AuSc, (110) surface slab, around 14 angstroms thick, outermost scandium swapped out for manganese
functional: PBEsol+DMFT
largest lasting moment of a d shell in the paramagnet: 3.893 μB
largest instantaneous moment of a d shell: 3.949 μB

LaScNi10 (Pmmm)
functional: PBEsol+DMFT
largest lasting moment of a d shell in the paramagnet: 0.208 μB
largest instantaneous moment of a d shell: 1.033 μB

ZnMnF₄ (P2₁/c)
functional: PBEsol+DMFT
remark: not the ground state
largest lasting moment of a d shell in the paramagnet: 4.922 μB
largest instantaneous moment of a d shell: 4.929 μB

WSnS4 (Cm), Fe substituting for W, 1 in 6
functional: PBEsol+DMFT
largest lasting moment of a d shell in the paramagnet: 0.554 μB
largest instantaneous moment of a d shell: 1.845 μB